Mo substituting for Nb (site 1 of 4) in Ta2Nb4As3P3 (Cm) (1 in 12) was studied in rev-vdW-DF2 (remark: doubtful: it includes the strain energy of another functional's geometry), where its substitution energy equals 0.9 eV.
Bismuth incorporated on the manganese sublattice (Bi_Mn) in Mn₂V₃O₈ (manganese vanadium oxide) (C2/m, No. 12) (1-in-4 replacement) was studied in r²SCAN, where its substitution energy equals 2.3 eV.
Zn substituting for Mg (site 1 of 2) in Mg2WMoO6 (R3) (1 in 8) was studied in GGA-PBEsol, where its substitution energy equals 2.8 eV.
Within r²SCAN+rVV10+SOC, zirconium incorporated on the niobium sublattice (Zr_Nb) in Nb-Mo compound Nb₄Mo₅ (I4/mmm, No. 139) (1-in-12 replacement) (remark: doubtful: it includes the strain energy of another functional's geometry) is found to have a substitution energy of 0.5 eV.
Ag substituting for Ru in RuO2 (P42/mnm) (1 in 8) was studied in HSE, where its substitution energy equals 4.4 eV.
Within MACE-MPA-0 (machine-learned potential), tungsten incorporated on the zinc sublattice (W_Zn) in wurtzite ZnSe (1-in-18 replacement) is found to have a substitution energy of 4.2 eV.
Bismuth incorporated on the tellurium sublattice (Bi_Te) (next to 1 Hg, 1 Mg and 2 Zn) in Mg₂HgZnTe₄ (magnesium mercury zinc telluride) (Pm, No. 6) (1-in-16 replacement) was studied in PET-OMat-S (machine-learned potential), where its substitution energy equals 1.5 eV.
Within GGA-PBEsol, gold incorporated on the nickel sublattice (Au_Ni) in Y₂PtNiC (yttrium platinum nickel carbide) (P4/mmm, No. 123) (1-in-6 replacement) is found to have a substitution energy of 0.9 eV.
Ba substituting for Ca in CaY3 (P63/mmc) (1 in 6) was studied in vdW-DF2 (remark: doubtful: it includes the strain energy of another functional's geometry), where its substitution energy equals 0.4 eV.
Within HSE, calcium incorporated on the niobium sublattice (Ca_Nb) in NbTe₄ (niobium telluride) (C2/c, No. 15) (1-in-6 replacement) (remark: doubtful: it includes the strain energy of another functional's geometry) is found to have a substitution energy of -0.4 eV.
Indium incorporated on the lead sublattice (In_Pb) in CaPbF₆ (calcium lead fluoride) (Fm3̄m, No. 225) (1-in-4 replacement) was studied in WC (remark: doubtful: it includes the strain energy of another functional's geometry), where its substitution energy equals 0.3 eV.
Within r²SCAN+D3(BJ)-ATM, rhodium incorporated on the titanium sublattice (Rh_Ti) in δ′-Ti₂N (1-in-20 replacement) is found to have a substitution energy of 2.2 eV.
Sodium incorporated on the copper sublattice (Na_Cu) in stannite Cu₂CdSnTe₄ (1-in-8 replacement) was studied in MACE-MPA-0+D3(BJ) (machine-learned potential), where its substitution energy equals -0.9 eV.
Within DFT-LDA, Tl substituting for Sn (site 1 of 5) in Sn5Ge2Si5 (P1) (1 in 10) (remark: doubtful: it includes the strain energy of another functional's geometry) is found to have a substitution energy of 0.8 eV.
Within GGA-PBEsol, iridium incorporated on the platinum sublattice (Ir_Pt) in L12 Pt₃In (1-in-24 replacement) is found to have a substitution energy of 0.9 eV.
Within GGA-PBEsol, N substituting for O (site 1 of 5) in NaBaScSi2O7 (P21/m) (1 in 14) is found to have a substitution energy of 5.0 eV.